With DFT-HSE06, we obtain for Be2Sb2O5 [C2/c] a theoretical bandgap of 3.07 eV.

With r²SCAN+rVV10, we obtain for BNH2 [R3m] a density of 1.82 g/cm3, an energy relative to competing phases of 38 meV per atom and a cohesive energy of 4.61 eV per atom. Measurements on BNH2 (tetragonal, P41212) find a density of 1.115 g/cm³ (115 K, calculated from lattice parameters).

With DFT-r2SCAN, we obtain for MnCu2P2 [P-3m1] a transport spin polarisation Pt of 54 %, a min. plasma freq. over all directions of 5.44 eV, an ωp (maximum over directions) of 5.67 eV, a resistivity × mean free path (ρλ) of 11.7 10⁻¹⁶ Ω m², a resistivity–mean free path product along the most favorable axis of 11.5 10⁻¹⁶ Ω m² and a highest ρλ among the transport axes of 12.3 10⁻¹⁶ Ω m².

With DFT-r2SCAN, we obtain for K2HfF6 [P-3m1] a theoretical bandgap of 8.12 eV.